We ran PBEsol on YScAg2 (P4/mmm) and found that its resistivity ρ at 300 K is 23 μΩ·cm.